First-principles data

When Ti2W3Ni (C2) (at 4 GPa) is calculated with DFT-HSE06, the density of states N(E) averaged over approximately E$_F$ ± 0.2 eV is 0.515 states/eV per atom. When orthorhombic Cr$_3$Zn (Cmmm, No. 65) (on the lattice of Cr3Cu) is calculated with DFT-HSE06, the density of states N(E) averaged over approximately E$_F$ ± 0.2 eV is 0.363 states/eV per atom and the average v$_F$ is 5.364 10⁵ m/s. We ran N12 on VB4 (Immm) and found that its density of states N(E) averaged over approximately E$_F$ ± 0.2 eV is 0.316 states/eV per atom. We ran DFT-PBEsol on orthorhombic TaCu$_2$ (Immm, No. 71) (on the lattice of VCu2) and found that its density of states N(E) averaged over approximately E$_F$ ± 0.2 eV is 0.352 states/eV per atom and its average v$_F$ is 5.389 10⁵ m/s. When hexagonal YPt$_2$Sn (P6$_3$/mmc, No. 194) (+3% uniaxial strain along [1-100], other dimensions held) is calculated with DFT-r2SCAN, the density of states N(E) averaged over approximately E$_F$ ± 0.2 eV is 0.430 states/eV per atom, the total energy per atom referenced to zero strain is 12.30 meV atom⁻¹ and the uniaxial stress (tension positive) is 6.220 GPa. When orthorhombic Zr$_3$NiGe$_2$Si$_2$ (Pmm2, No. 25) (at 10 GPa) is calculated with DFT-PBEsol, the density of states N(E) averaged over approximately E$_F$ ± 0.2 eV is 0.381 states/eV per atom. When rhombohedral Sc$_4$AuAg$_2$Cd (R-3m, No. 166) is calculated with DFT (LDA), the density of states N(E) averaged over approximately E$_F$ ± 0.2 eV is 0.986 states/eV per atom. When Nb4P5 (I4/m) (+0.5% biaxial strain in the (001) plane) is calculated with GAM, the density of states N(E) averaged over approximately E$_F$ ± 0.2 eV is 0.485 states/eV per atom. We ran DFT-HSE06 on Pd7Al3 (C2/m) (-2.4% biaxial strain in the (010) plane) and found that its density of states N(E) averaged over approximately E$_F$ ± 0.2 eV is 0.231 states/eV per atom, its total energy per atom referenced to zero strain is 11.84 meV atom⁻¹ and its average in-plane stress (tensile positive) is -5.692 GPa. When tetragonal RuAu$_2$O$_5$ (I4mm, No. 107) is calculated with vdW-DF2, the density of states N(E) averaged over approximately E$_F$ ± 0.2 eV is 0.426 states/eV per atom. When Lu4AsTe3 (Cmmm) (on the lattice of Sc4AsTe3) is calculated with DFT-HSE06, the density of states N(E) averaged over approximately E$_F$ ± 0.2 eV is 0.303 states/eV per atom. We ran DFT-r2SCAN on ZrNi2Si2 (I4/mmm) (+2% biaxial strain in the (001) plane) and found that its density of states N(E) averaged over approximately E$_F$ ± 0.2 eV is 0.503 states/eV per atom, its total energy per atom referenced to zero strain is 7.920 meV atom⁻¹ and its average in-plane stress (tensile positive) is 4.500 GPa.